* adsorbed MoCl5 on Mo(110) with preadsorbed O at 10.7 atoms/nm², lateral cell area: 1.12 nm²: rev-vdW-DF2 (remark: this method missed its lab check on clean surfaces; the layer rearranges into a higher form than its reference, and a lower one may exist; it may split as it lands; an adsorbed state may be short-lived; the layer has a lower arrangement that the search missed) change in adsorbate binding energy from the clean surface (positive = weakened, negative = strengthened) 3.61 eV
* NH2 on acac-precovered Ru(0001) (1.9 acac/nm²), 1.59 nm² cell, acac: acetylacetonate: r²SCAN+rVV10//rev-vdW-DF2 (remark: the same calculation in rev-vdW-DF2 missed its lab check on clean surfaces; the clean surface's cell may differ in width) change in adsorbate binding energy from the clean surface (positive = weakened, negative = strengthened) 0.03 eV
* adsorbed HCOOH on Rh(111) with preadsorbed Cl at 6.0 atoms/nm², lateral cell area: 1.01 nm²: optB88-vdW//rev-vdW-DF2 (remark: the same calculation in rev-vdW-DF2 missed its lab check on clean surfaces; an adsorbed state may be short-lived) change in adsorbate binding energy from the clean surface (positive = weakened, negative = strengthened) -0.01 eV